{"compound": "HfZrO4", "space_group": "Cmmm", "method": "PBEsol", "remark": "without LO-TO splitting", "maximum zone-center phonon frequency (no LO-TO splitting) [1/cm]": 784}
{"compound": "In", "space_group": "P63/mmc", "method": "PBE", "remark": "without LO-TO splitting", "maximum zone-center phonon frequency (no LO-TO splitting) [1/cm]": 116}